DFT results

At the PET-MAD-S 1.6 (machine-learned potential) level, a (11-20) slab of lead sulphide (space group P6_3/mmc, #194) (slab thickness = 8.1 Å) shows a specific surface energy of 0.34 J m-2.